First-principles data

Tl2CaO2 [P-3m1, trigonal], nonmagnetic calculation by r²SCAN → formation energy from the elements -1.7 eV atom⁻¹
MoMnRu6 [P-6m2, hexagonal], j: 0.95, double counting: fixed, bands: r2scan, kelvin: 600 by r²SCAN+DMFT at 600 K with J = 0.95 eV and a fixed double counting → percentage of magnetic-ion-derived states at the poorer edge of the DMFT gap E_g, reported as 0 if E_g is zero or set by a wide band 0.00 %
Hf2TiN4 [Pnma, orthorhombic] by r²SCAN → formation energy from the elements -1.8 eV atom⁻¹
Ca4ZrO6 [R-3c, rhombohedral], nonmagnetic calculation by r²SCAN → formation energy from the elements -3.3 eV atom⁻¹
AlWO5 [P-1, triclinic] by HSE06+D3 → computed E_g 4.1 eV
SnNbSe4 [P-1, triclinic] by r²SCAN+rVV10 → ρ_calc 5.84 g/cc, energy above the convex hull of competing phases 78 meV per atom, E_coh 4.16 eV atom⁻¹, DOS(E_F) 0.21 per eV per atom
AlAsO4 [P3121, trigonal] by HSE → computed E_g 6.3 eV
AgPdNbO4 [Ama2, orthorhombic] by r²SCAN → ρ_calc 6.91 g/cc, energy above the convex hull of competing phases 62 meV per atom, E_coh 5.14 eV atom⁻¹